Computed values

## Ca/O co-substituted wurtzite AlN (8.33% of cation sites Ca, 8.33% of anion sites O), stress-free, one quasi-random Al44Ca4N44O4 cell
r²SCAN results
remark: the same calculation in r2SCAN+rVV10 missed its lab check
kt^2: 8.6 %

## wz-AlN:Mg,Si with 16.7% Mg and 16.7% Si as percentages of all cation sites, (0001) film at 0% biaxial strain, one quasi-random Al32Mg8Si8N48 cell
GGA-PBEsol results
remark: the same calculation in r2SCAN+rVV10 missed its lab check
kt^2: 7.4 %

## wurtzite AlN with In on 16.7% of the cation sites, (0001) film at +1% biaxial strain, one quasi-random Al40In8N48 cell
r²SCAN+rVV10 results
remark: this method missed its lab check
kt^2: 7.5 %

## wurtzite AlN with Mg on 16.7% of the cation sites and Ti on 16.7% of the cation sites, (0001) film at -1% biaxial strain, one quasi-random Al32Mg8Ti8N48 cell
r²SCAN results
remark: the same calculation in r2SCAN+rVV10 missed its lab check
kt^2: 7.5 %

## wurtzite AlN alloyed with B at 4.17% of the cation sites, stress-free, one quasi-random Al46B2N48 cell
HSE results
remark: the same calculation in r2SCAN+rVV10 missed its lab check
kt^2: 6.6 %

## P-doped wurtzite Al₀.₇₅Sc₀.₂₅N (2.08% anion substitution), stress-free, one quasi-random Al36Sc12PN47 cell
r²SCAN+rVV10 results
remark: this method missed its lab check
kt^2: 15.1 %

## wz-AlN:Ca,Ge with 4.17% Ca and 4.17% Ge as percentages of all cation sites, stress-free, one quasi-random Al44Ca2Ge2N48 cell
GGA-PBEsol results
remark: the same calculation in r2SCAN+rVV10 missed its lab check
kt^2: 7.4 %

## wurtzite ZnO alloyed with Mg at 33.3% of the cation sites, (0001) film at +2% biaxial strain, one quasi-random Zn32Mg16O48 cell
r²SCAN results
remark: not checked against measurements
kt^2: 21.4 %